With r2SCAN+rVV10, we obtain for HfI4 adsorbed on a full inhibitor layer of aniline (bound by aniline → C6H6N* + ½ H2; 2.7 per nm²) on bare W(110) (1.48 nm² cell) a shortest distance from the molecule's Hf to an inhibitor's N of 2.07 Å, a height of the precursor's Hf above the undisturbed layer's top heavy atom of 0.2 Å and a net Bader charge of the adsorbed molecule of -0.18 e. Calculations on diethylzinc adsorbed on a full inhibitor layer of (dimethylamino)trimethylsilane (bound by SiMe3(NMe2) + H* → SiC3H9* + C2H7N; 2.5 per nm²) on non-crystalline HfO₂ with 6.7 surface OH groups per square nanometer (simulation cell cross-section 1.19 nm²) with optB88-vdW//r2SCAN+rVV10 (remark: not checked against measurements; one patch of a glass that a learned potential made) yield a molecular adsorption energy (negative if bound) of -0.71 eV. Calculations on the reaction O-H* + Ru(tmm)(CO)3 → O-Ru(CO)3(tmm·H)* (Ru(tmm)(CO)3 = tricarbonyl(trimethylenemethane)ruthenium) at a full inhibitor layer of pyridine (bound by pyridine → C5H4N* + H*; 2.0 per nm²) on a-MoO₃ with 4.1 OH/nm² (Mo native oxide model) (supercell area 1.46 nm², p_gas = 10 Pa) with transition-state theory on optB88-vdW//r2SCAN+rVV10 (remark: not checked against measurements; a structure isn't fully relaxed; from a constrained structure, not a true saddle; one patch of a glass that a learned potential made; with estimated vibrations) yield a Arrhenius activation energy of the reaction from the adsorbed state (250 °C) of 0.85 eV, a log10 of the rate constant of the reaction from the adsorbed state in s⁻¹ (250 °C) of 5.0 and a log10 of the forward rate per site in s⁻¹, ignoring the reverse reaction (250 °C) of 0.6. Calculations on the reaction O-H* + AsH3 → O-AsH2* + H2 (with that O pulled off the surface in the product's settled form, so that the unit has no bond to the surface) on non-crystalline Al₂O₃ with 7.2 surface OH groups per square nanometer (supercell area 1.11 nm², p_gas = 10 Pa) with transition-state theory on optB88-vdW//r2SCAN+rVV10 (remark: r2SCAN+rVV10 missed its lab check on sticking probabilities; a lower path may exist; a product has no bond to the surface, and might desorb; includes a surface proton's move; one patch of a glass that a learned potential made; the slab has a lower form) yield a log10 of the net rate per site in s⁻¹, ignoring competing reactions (150 °C) of -15.5, a log10 of the net rate per site in s⁻¹, ignoring competing reactions (250 °C) of -12.5, a log10 of the net rate per site in s⁻¹, ignoring competing reactions (350 °C) of -10.5 and a log10 of the net rate per site in s⁻¹, ignoring competing reactions (450 °C) of -8.9. Calculations on tricarbonyl(1,3-cyclohexadiene)ruthenium adsorbed on a full inhibitor layer of aniline (bound by aniline → C6H6N* + ½ H2; 5.4 per nm²) on bare Cu(111) (1.48 nm² cell) with r2SCAN+rVV10 (remark: not checked against measurements) yield a molecular adsorption energy (negative if bound) of -0.45 eV. With transition-state theory on r2SCAN+rVV10, we obtain for the reaction [C2H3O2]* + MoCl5 → Cl* + [C2H3O2]MoCl4 at a full inhibitor layer of acetic acid (bound by AcOH + OH* → C2H3O2* + H2O; 3.4 per nm²) on amorphous WO3 with 4.1 OH per nm² (a model of tungsten's native oxide) (1.46 nm² cell, gas at 10 Pa) (remark: not checked against measurements; from a constrained structure, not a true saddle; one patch of a glass that a learned potential made; with estimated vibrations) a log10 of the net rate per site in s⁻¹, ignoring competing reactions (250 °C) of -9.0, a log10 of the net rate per site in s⁻¹, ignoring competing reactions (400 °C) of -7.3 and a log10 of the net rate per site in s⁻¹, ignoring competing reactions (550 °C) of -6.2. Calculations on MoCl5 adsorbed on a full inhibitor layer of (dimethylamino)trimethylsilane (bound by SiMe3(NMe2) + H* → SiC3H9* + C2H7N; 3.3 per nm²) on Si₀.₅Ge₀.₅(100):OH,H with OH on Si and H on Ge in each dimer, alternating sides along the row (simulation cell cross-section 1.22 nm²) with transition-state theory on r2SCAN+rVV10 (remark: not checked against measurements; one random arrangement of the alloy; with estimated vibrations) yield a Arrhenius activation energy of molecular desorption (400 °C) of 0.60 eV, a log10 of the prefactor of molecular desorption in s⁻¹ (400 °C) of 16.5, a log10 of the rate constant of molecular desorption in s⁻¹ (250 °C) of 10.7, a log10 of the rate constant of molecular desorption in s⁻¹ (400 °C) of 12.0 and a log10 of the rate constant of molecular desorption in s⁻¹ (550 °C) of 12.8. With transition-state theory on optB88-vdW//r2SCAN+rVV10, we obtain for the reaction [C4H12O3Si]* + Mo(CO)6 → [C4H12O3Si]Mo(CO)5* + CO at a full inhibitor layer of butyltrihydroxysilane (bound by Si(nBu)(OH)3 → SiC4H11O3* + ½ H2; 5.2 per nm²), less one molecule per cell, on clean Mo(110) surface (supercell area 1.54 nm², p_gas = 10 Pa) (remark: not checked against measurements; from a constrained structure, not a true saddle; the final products' energy is unknown; the reference layer relaxed to a lower form; with estimated vibrations) a log10 of the net rate per site in s⁻¹, ignoring competing reactions (150 °C) of -53.2, a log10 of the net rate per site in s⁻¹, ignoring competing reactions (250 °C) of -43.7 and a log10 of the net rate per site in s⁻¹, ignoring competing reactions (350 °C) of -37.2. With optB88-vdW//r2SCAN+rVV10, we obtain for the reaction O-[C10H23Si]* + HfCl4 → O-HfCl3* + [C10H23Si]Cl at a full inhibitor layer of (dimethylamino)dimethyl(octyl)silane (bound by SiMe2(nOct)(NMe2) + H* → SiC10H23* + C2H7N; 2.8 per nm²) on amorphous SiO2 with 4.1 OH per nm² (1.45 nm² cell) (remark: not checked against measurements; an unconfirmed saddle; one patch of a glass that a learned potential made; the slab has a lower form) a transition-state energy (relative to the separated reactants) of 1.55 eV and an activation barrier (from the adsorbed state) of 2.37 eV. Calculations on the reaction Mo(PhEt)2 → Mo(PhEt)* + PhEt (Mo(PhEt)2 = bis(ethylbenzene)molybdenum) on O-terminated TiN(111) with 1 ML O on the sites of the next N layer and H on 1/3 of the O atoms (simulation cell cross-section 1.62 nm²) with r2SCAN+rVV10 (remark: not checked against measurements) yield a reaction energy (from the separated reactants to the separated products) of 0.13 eV. With rev-vdW-DF2//r2SCAN+rVV10, we obtain for the reaction Ru(tmm)(CO)3 → C7H5O3Ru* + H* (by C-H scission; Ru(tmm)(CO)3 = tricarbonyl(trimethylenemethane)ruthenium) at a full inhibitor layer of CF3C2H4SH (bound by CF3C2H4SH → C3H4SF3* + ½ H2; 5.7 per nm²), less one molecule per cell, on clean Ru(0001) surface (simulation cell cross-section 1.57 nm²) (remark: not checked against measurements; the inhibitors move aside, over an unknown barrier; the reference layer relaxed to a lower form) a reaction energy (from the separated reactants to the adsorbed products) of 1.39 eV. Calculations on the reaction [C2H3O2]* + Ru(tmm)(CO)3 → [C2H3O2]Ru(tmm)(CO)2* + CO (Ru(tmm)(CO)3 = tricarbonyl(trimethylenemethane)ruthenium) at a full inhibitor layer of acetic acid (bound by AcOH → C2H3O2* + ½ H2; 7.2 per nm²) on bare Pt(111) (1.67 nm² cell) with rev-vdW-DF2//r2SCAN+rVV10 (remark: not checked against measurements; an unconfirmed saddle) yield a transition-state energy (relative to the separated reactants) of 1.76 eV and an activation barrier (from the adsorbed state) of 2.04 eV.